Computed values

crystal & space group & method & DOS at E$_{F}$ [per eV per atom] \\
\hline
Hf3ZrZn8 & P3m1 & r2SCAN meta-GGA & 0.41 \\
ZnPd$_{8}$Sr$_{3}$ & R3m & r2SCAN meta-GGA & 0.66 \\
La2Ag4InAl3 & P-4m2 & r2SCAN meta-GGA & 0.62 \\
AlTaGe & Fdd2 & r2SCAN meta-GGA & 0.28 \\
Sc12Fe6In & Im-3 & r2SCAN meta-GGA & 0.87 \\
Al$_{3}$NbTi$_{4}$ & P4/mmm & r2SCAN meta-GGA & 0.45 \\
Nb$_{2}$Ti$_{3}$Ge$_{3}$ & P6$_{3}$/mcm & r2SCAN meta-GGA & 0.65 \\
Al$_{5}$Ag$_{2}$La & Immm & r2SCAN meta-GGA & 0.33 \\
Ba3RhZn3 & C2/m & r2SCAN meta-GGA & 0.56 \\
In$_{2}$Cu$_{2}$La & C2/m & r2SCAN meta-GGA & 0.52 \\
CaScBi2 & R-3m & r²SCAN+rVV10 & 0.44 \\
AgPdBa$_{3}$ & Cmcm & r2SCAN meta-GGA & 0.68 \\